SrLaNi2As2 (P-3m1) by DFT (r2SCAN) → first-neighbor distance r(Ni–As) 2.38 angstrom, first-neighbor distance r(La–Ni) 3.12 angstrom, first-neighbor distance r(Sr–As) 3.23 angstrom
rhombohedral Ca$_{3}$NiPt$_{8}$ intermetallic (R-3m, no. 166) by DFT (r2SCAN) → first-neighbor distance r(Ni–Pt) 2.57 angstrom, nearest-neighbour Pt–Pt distance 2.68 angstrom, first-neighbor distance r(Ca–Pt) 3.02 angstrom
tetragonal Fe$_{2}$PdPt$_{9}$ intermetallic (P4/mmm, no. 123) by DFT (r2SCAN) → first-neighbor distance r(Fe–Pt) 2.68 angstrom, nearest-neighbour Pt–Pt distance 2.73 angstrom, first-neighbor distance r(Pd–Pt) 2.76 angstrom
Ba2Pt4In3Ge (P-4m2) by DFT (r2SCAN) → first-neighbor distance r(Pt–Ge) 2.66 angstrom, first-neighbor distance r(Pt–In) 2.66 angstrom, first-neighbor distance r(Ba–Pt) 3.48 angstrom